DFT results

Q: What does r²SCAN+U+rVV10 give for CsAg2MnCl6 in P-1?
A: The closest Mn–Cl contact distance is 2.50 Å, the closest Ag–Cl contact distance is 2.55 Å and the closest Cs–Cl contact distance is 3.44 Å.

Task: estimate the r²SCAN+rVV10 result for K2CdZn2Te4 in C2/m.
Answer: closest Zn–Te contact distance 2.61 Å, closest Cd–Te contact distance 2.96 Å and closest K–Te contact distance 3.59 Å

Q: What does DFT-r2SCAN give for LaIrAsF in P4/nmm?
A: The closest Ir–As contact distance is 2.49 Å and the closest La–F contact distance is 2.60 Å.

Q: What does r²SCAN+U give for Na2UPuBr8 in P2/m?
A: The closest Pu–Br contact distance is 2.83 Å, the closest U–Br contact distance is 2.88 Å and the closest Na–Br contact distance is 2.94 Å.

Q: What does DFT-r2SCAN give for FeCo5Pt6 in Immm?
A: The closest Co–Pt contact distance is 2.65 Å and the closest Fe–Pt contact distance is 2.65 Å.

Q: What does r²SCAN+rVV10 give for LaZrAs in P4/nmm?
A: The closest Zr–As contact distance is 2.88 Å and the closest La–As contact distance is 3.15 Å.

Q: What does DFT-r2SCAN give for KEuMo2O8 in P-1?
A: The closest Mo–O contact distance is 1.72 Å, the closest Eu–O contact distance is 2.34 Å and the closest K–O contact distance is 2.64 Å.

Q: What does DFT-r2SCAN give for TaNbWRu in F-43m?
A: The closest Nb–W contact distance is 2.76 Å, the closest Ta–Ru contact distance is 2.76 Å and the closest Ta–W contact distance is 2.76 Å.

Q: What does DFT-r2SCAN give for VMnGa in I4mm?
A: The closest V–Mn contact distance is 2.63 Å and the closest Mn–Ga contact distance is 2.66 Å.

Task: estimate the DFT-r2SCAN result for SrPt2ZnGa in I-4m2.
Answer: closest Pt–Ga contact distance 2.55 Å, closest Pt–Zn contact distance 2.55 Å and closest Sr–Pt contact distance 3.30 Å

Task: estimate the DFT-r2SCAN result for CoIr5Ga4 in P4/mmm.
Answer: closest Ir–Ga contact distance 2.56 Å and closest Co–Ir contact distance 2.61 Å

Task: estimate the DFT-r2SCAN result for SnO in P212121.
Answer: closest Sn–O contact distance 2.08 Å